amorphous Ga-Zn-O with Ga:Zn = 1:5, O atom (neighbours Zn at 1.93 Å (which has 4 O), Zn at 1.95 Å (3 O), Ga at 1.96 Å (4 O), Zn at 1.97 Å (4 O); 2.86 Å from the defect) at an O vacancy (charge +2; the missing O was bonded to 4 Zn; nearest metals Zn at 2.4 Å, Zn at 2.5 Å, Zn at 2.5 Å, Zn at 2.7 Å and Zn at 3.6 Å), convolved with a 1 eV broadening function, energies calibrated on the observed peak of ZnO; r2SCAN with a full core hole (remark: not checked against measurements; a learned potential made the glass); O K-edge absorption cross section at the 1st of 4 peaks 0.97 Mb; maximum cross-section σ_max of O K-edge absorption peak 2 of 4 1.12 Mb; O K-edge absorption cross section at the 3rd of 4 peaks 0.96 Mb; σ_abs at the 4th of 4 O K-edge maxima 0.51 Mb
amorphous In-Zn-O with In:Zn = 2:1, O atom (neighbours Zn at 1.94 Å (which has 4 O), In at 2.17 Å (5 O), In at 2.28 Å (5 O), In at 2.33 Å (5 O)), no defects, quench #3, broadening = 1 eV, energy calibrated to expt. ZnO peak; r2SCAN with a full core hole (remark: not checked against measurements; a learned potential made the glass); O K-edge absorption cross section at the 1st of 5 peaks 0.94 Mb; maximum cross-section σ_max of O K-edge absorption peak 2 of 5 0.82 Mb; O K-edge absorption cross section at the 3rd of 5 peaks 0.57 Mb; σ_abs at the 4th of 5 O K-edge maxima 0.56 Mb; σ_abs at the 5th of 5 O K-edge maxima 0.32 Mb
a-In–Ga–Zn–O with cation ratio In:Ga:Zn = 1:1:2, O atom (neighbours Zn at 1.95 Å (which has 4 O), Zn at 2.00 Å (4 O), Zn at 2.04 Å (4 O), Zn at 2.07 Å (4 O)), no defects, quench #6, broadening = 1 eV, energy calibrated to expt. ZnO peak; r2SCAN with half a core hole (remark: not checked against measurements; a learned potential made the glass); O K-edge absorption cross section at the 1st of 2 peaks 1.18 Mb; maximum cross-section σ_max of O K-edge absorption peak 2 of 2 1.08 Mb
amorphous In-Ga-O with In:Ga = 2:1, O atom (of a hydroxyl; neighbours Ga at 1.92 Å (which has 4 O), Ga at 2.17 Å (5 O), In at 2.37 Å (6 O); H at 0.994 Å; 0.99 Å from the defect) at interstitial H (charge +1; as a hydroxyl; nearest metals Ga at 2.2 Å, Ga at 2.5 Å, In at 2.7 Å, In at 2.8 Å and Ga at 2.8 Å), convolved with a 1 eV broadening function, energies calibrated on the observed peak of ZnO; r2SCAN with a full core hole (remark: not checked against measurements; a learned potential made the glass); O K-edge absorption cross section at the 1st of 2 peaks 1.31 Mb; maximum cross-section σ_max of O K-edge absorption peak 2 of 2 1.39 Mb